Task: estimate the r²SCAN+D3(BJ)-ATM result for AlTa5 in Cmmm.
Answer: E_form -0.08 eV atom⁻¹

Task: estimate the r2SCAN result for InSiSrZn2 in I4mm.
Answer: E_form -0.33 eV atom⁻¹

Task: estimate the PET-OMat-S (machine-learned potential) result for Au5Sc in P-62m.
Answer: E_form -0.42 eV atom⁻¹

Task: estimate the r2SCAN result for MoNi2Pt in Pmm2.
Answer: E_form -0.11 eV atom⁻¹

Task: estimate the PET-OMat-S (machine-learned potential) result for K2PbSb2Sn in P3m1.
Answer: E_form -0.31 eV atom⁻¹

Q: What does PBEsol give for Al2AsIn2N2P in Cm?
A: The E_form is -0.24 eV atom⁻¹.

Task: estimate the AM05 result for Nb2O9Pb3Sr in P-3m1.
Answer: E_form -2.07 eV atom⁻¹

Task: estimate the LDA result for Rb2SSb2Se2Te in P1 (remark: doubtful: it includes the strain energy of another functional's geometry).
Answer: E_form -0.61 eV atom⁻¹

Task: estimate the PET-OMAD-S (machine-learned potential) result for BaRu in P63/mmc.
Answer: E_form 0.46 eV atom⁻¹

Task: estimate the HSE06 result for Al3GeLa in I4mm.
Answer: E_form -0.44 eV atom⁻¹

Task: estimate the PET-OMat-S (machine-learned potential) result for Mg2MnY2Zn in I4mm.
Answer: E_form 0.00 eV atom⁻¹

Task: estimate the PBEsol result for BaLa2RuY in P4/mmm.
Answer: E_form -0.07 eV atom⁻¹